Computed values

| Formula | System | Theory | Remark | Result |
|---|---|---|---|---|
| substrate-free HfO$_2$ film 8 cation layers thick, cut parallel to the (100) plane of the antipolar Pbca crystal | indices based on a 10.0 × 5.2 × 5.0 Å unit cell, bare surfaces | one-shot HSE06 on r2SCAN+rVV10 orbitals and geometries | not checked against measurements; the k-mesh can miss a band edge | electron affinity from the bulk CBM, averaged over both surfaces 2.55 eV |
| a free-standing (100) film of 2 cation layers cut from polar orthorhombic (Pca21) Hf0.5Zr0.5O2 | polar axis c, Hf and Zr in alternate planes, with 2 H2O taken up on each face per 26 Å² cell | one-shot HSE06 on r2SCAN+rVV10 orbitals and geometries | not checked against measurements; sensitive to the arrangement of H; the k-mesh can miss a band edge | electron affinity E$_{vac}$ − E$_C$ (bulk E$_C$, surface with positive bound polarization charge) 1.07 eV; electron affinity χ of the negatively poled surface, referenced to the bulk conduction band minimum 1.23 eV |
| Pca2_1 ZrO$_2$ (011) slab in vacuum (6 cation layers) | polarization along c, 1 F⁻ adsorbed on the positive surface and 1 O replaced by F on the negative surface per 38 Å² cell | HSE06 on r2SCAN+rVV10 geometries | not checked against measurements; the k-mesh can miss a band edge | electron affinity E$_{vac}$ − E$_C$ (bulk E$_C$, surface with positive bound polarization charge) 3.80 eV; electron affinity χ of the negatively poled surface, referenced to the bulk conduction band minimum 1.79 eV |